Calculated properties

PBE0-1/3 predicts that tetragonal silicon disulfide (I-42d) (biaxially strained by -0.8% in the (001) plane) has a computed band gap of 5.50 eV.
r2SCAN-L predicts that TiPtAl (P63/mmc) (+2.4% uniaxial strain along [11-20]) has a computed band gap of 0.00 eV.
HSE06 gives perovskite potassium trifluorozincate a computed band gap of 6.26 eV.
HSE06 predicts that SrMg2Cu (R3m) has a computed band gap of 0.00 eV.